r2SCAN-D4/SMD//B3LYP-D4 run on Si–Ge bond oxidation by aqueous H2O2/HF in the SiH2(GeH3)-GeH3 cluster model of SiGe, concerted oxidation pathway, 3 extra explicit waters, 1 mol L⁻¹ pre-associated etchant (remark: this method missed its lab check) finished: complexation free energy at 25 °C (reactant complex minus separated reactants) = 28.3 kJ/mol, Gibbs energy of the transition state relative to the separated reactants (Si-O forms, Ge-O forms, Si-Ge breaks, O-O breaks and 4 H transfers, 25 °C) = 81.1 kJ/mol, Gibbs free energy of the product complex relative to the separated reactants at 25 °C = -394.8 kJ/mol
r2SCAN+rVV10 run on EtOH adsorbed on Si(110), with one H on each top Si atom, 0.80 intact molecules per nm² finished: surface preparation energy (distortion to the adsorption geometry) = 0.01 eV, ΔE_def of the adsorbate = 0.00 eV, interaction energy of the deformed adsorbate and surface = -0.27 eV, change in nonlocal dispersion energy on adsorption = -0.15 eV
RPBE//rev-vdW-DF2 run on surface-bound SiHF3 on silicon-terminated CoSi2(111) (remark: the same calculation in rev-vdW-DF2 missed its lab check) finished: adsorption energy E_ads (negative = bound) = 0.08 eV, formation energy referenced to gas-phase HF, SiH4 and H2 = -3.44 eV
r²SCAN run on polar o-Hf0.5Zr0.5O2 with 6.25% of the cations replaced by Ti, (111) film, 0% biaxial strain, one Hf15Zr15Ti2O64 SQS (remark: not checked against measurements) finished: one third of the trace of the static dielectric tensor at fixed strain = 26.3, film k value (static, out-of-plane, fixed strain) = 25.9, direction-averaged optical permittivity = 4.99, long-axis (a) static dielectric constant, strain-clamped = 22.2, εb at fixed strain (static) = 28.5, static relative permittivity εr along the polar c-axis at constant strain = 28.0
r2SCAN-D4/SMD//B3LYP-D4 with 12 explicit outer waters run on aqueous ligand substitution [CoF4(H2O)2]⁻ + F⁻ → [CoF5(H2O)]²⁻ + H2O (remark: the same calculation in ωB97M-V/SMD missed its lab check; the method's mean absolute error on like measurements is 1.9 log units; a species may have a lower form) finished: log stability constant (log₁₀ K) at 25 °C = -2.9
ωB97M-V//r2SCAN+rVV10 run on OH-terminated amorphous HfO2 (6.7 OH nm⁻²), reaction O-H* + Ru(EtCp)(dmpd) → O-Ru(dmpd)* + EtCpH (Ru(EtCp)(dmpd) = (2,4-dimethylpentadienyl)(ethylcyclopentadienyl)ruthenium), slab cell with a surface area of 1.19 nm² (remark: not checked against measurements; one patch of a glass that a learned potential made) finished: energy change of reaction from isolated reactants to adsorbed products = 0.20 eV, ΔE, separated reactants → separated products = 0.77 eV, desorption energy E_des of the gas-phase product = 0.57 eV
rev-vdW-DF2 run on free-standing monolayer WS2 (2H) under 4% biaxial tension (remark: such values missed their lab check) finished: valence band edge position relative to vacuum = -5.74 eV
r2SCAN+rVV10 run on w-AlN:Gd with Gd at 16.7% of cation sites, (0001) film, +3% biaxial strain, one Al40Gd8N48 SQS (remark: not checked against measurements) finished: static dielectric constant in the c-plane, strain-clamped = 9.99, static dielectric constant along c at fixed strain = 12.22
scalar-relativistic r2SCAN run on an isolated pair of neutral V and Sb atoms, lowest electronic state found finished: energy difference ΔE between the second-lowest and lowest electronic configurations found at a separation of 0.3 Å = 0.12 eV, energy difference ΔE between the second-lowest and lowest electronic configurations found at a separation of 0.4 Å = 0.82 eV, energy difference ΔE between the second-lowest and lowest electronic configurations found at a separation of 0.5 Å = 0.96 eV, energy difference ΔE between the second-lowest and lowest electronic configurations found at a separation of 1.1 Å = 0.06 eV, energy difference ΔE between the second-lowest and lowest electronic configurations found at a separation of 1.2 Å = 0.34 eV, energy difference ΔE between the second-lowest and lowest electronic configurations found at a separation of 1.3 Å = 0.30 eV
HSE run on rutile TiO2 (P42/mnm), H_{i}-H_{i} associate, charge 0, spin 1, about C1 symmetry, nucleus: O with 3 Ti at 1.88 to 2.03 Å, 2.03 Å from the atom with the most spin finished: isotropic hyperfine interaction with the oxygen-17 nucleus = 3.08 MHz, axial component of the ¹⁷O hyperfine tensor, (A∥ − A_iso)/2 = -1.37 MHz, ∫(ρ↑ − ρ↓) dV over the atom's Voronoi cell = 0.015 electrons, atomic s spin population ρs (PAW sphere) = -0.001 electrons, site-projected net spin of p character (PAW sphere) = -0.008 electrons
HSE06 on r2SCAN geometries run on InGaZnO4 in the amorphous state, O atom (bonded to 2 In, 1 Ga and 1 Zn; 3.80 Å from the defect) at interstitial H (charge -1; as H on metal; nearest metals Zn at 1.7 Å, Zn at 1.8 Å, In at 2.2 Å, Zn at 2.5 Å and In at 3.2 Å) (remark: such values missed their lab check; a learned potential made the glass; usually not the lowest form at this charge) finished: C_Q (e²qQ/h) of ¹⁷O = -1.52 MHz
transition-state theory on optB88-vdW//r2SCAN+rVV10 run on bare TiSi2 (C54) (001), reaction Ru(dmpd)2 → C14H21Ru* + H* (by C-H scission; Ru(dmpd)2 = bis(2,4-dimethylpentadienyl)ruthenium), supercell area 1.57 nm², p_gas = 10 Pa (remark: r2SCAN+rVV10 missed its lab check on sticking probabilities; a higher saddle may lie on the way; crowded by its periodic images; includes a rearrangement of the surface; other bonds change too; the adsorbed molecule has a nearly broken bond; the slab has a lower form) finished: Arrhenius activation energy at 250 °C, relative to the adsorbed state = 1.14 eV, log10 of the surface reaction rate constant relative to the adsorbed state, k in s⁻¹, T = 250 °C = 0.6